Computed values

Crystal & Symmetry & Case & Functional & Result & expt. \\
\hline
double perovskite barium iron molybdenum oxide & - & - & r2SCAN meta-GGA & lattice constant a 8.069 Å; density 6.606 g/cm³; mean distance to the nearest neighbour 2.147 Å; shortest distance from Mo to its first shell of neighbours 1.955 Å; longest distance from Mo to its first shell of neighbours 1.955 Å & a = 8.073 Å (double perovskite, polycrystal) \\
C$_4$Cl$_3$CoO$_4$Si & #146 & - & HSE06+D3 & computed band gap 5.4 eV & - \\
Zn$_2$Hg$_2$SSe$_2$Te & #38 & on the lattice of Zn2Cd2SSe2Te & r2SCAN meta-GGA & median energy of the optical transitions 4.062 eV & - \\
VWS3Se & P3m1 & at 4 GPa & r2SCAN+D3(BJ) & volume 17 Å³ per atom & - \\
Fr$_2$TeCl$_6$ & #225 & +0.8% biaxial strain in the (110) plane & HSE06 hybrid DFT & onset of strong absorption (10 per μm) 3.805 eV; reflectance at 589 nm 9.998 %; refractive index at 589 nm 1.925; extinction coefficient at 589 nm 0.000; refractive index at 193 nm 2.071; extinction coefficient at 193 nm 1.419 & - \\
TiSeTe & P21/m & - & r2SCAN+D3(BJ) & formation energy -1.1 eV per atom & - \\
Ru$_2$PtAl$_3$ & #123 & - & r2SCAN meta-GGA & density of states within about 0.2 eV of the Fermi level 0.426 states/eV per atom & - \\
epsilon-Ti$_2$N & #136 & - & r2SCAN meta-GGA & density of states within about 0.2 eV of the Fermi level 0.454 states/eV per atom & - \\